At the DFT (r2SCAN) level, the Sc-Co-Ir compound Sc$_{2}$CoIr (space group Fm$\bar{3}$m, no. 225) shows a relative change in magnetic moment per unit volumetric strain, (dM/M)/(dV/V) of 1.44 and a bulk modulus (K) of 138 GPa.